Simulation summary

In₃As₂Sb (space group P6₃mc), Sn-on-As substitution (site 1 of 2), 1 in 12 | mBEEF | substitution energy 1.19 eV
ZnNi₄Ca₂P₃ (space group C222), S-on-P substitution (5-fold site), 1 in 9 | LDA (remark: doubtful: it includes the strain energy of another functional's geometry) | substitution energy -0.14 eV
NbTaN (space group P3̄m1), W-on-Nb substitution, 1 in 8 | r²SCAN-L (remark: doubtful: it includes the strain energy of another functional's geometry) | substitution energy 1.46 eV
ZrTi4 (space group C2/m), W substituting for Ti, 1 in 24 | HSE | substitution energy 0.57 eV
AgMgSr₂ (space group Fm3̄m), La-on-Sr substitution, 1 in 16 | r²SCAN | substitution energy -0.18 eV
Cd₃BeS₄ (space group P4̄3m), Bi-on-S substitution, 1 in 16 | PET-OMat-S (machine-learned potential) | substitution energy 3.17 eV
Sn₃Pd₄LaBa₂ (space group C222), Sr-on-Ba substitution, 1 in 6 | HSE | substitution energy 0.03 eV
AgCaGe₂ (space group Pnma), Y-on-Ca substitution, 1 in 8 | rev-vdW-DF2 (remark: doubtful: it includes the strain energy of another functional's geometry) | substitution energy -0.30 eV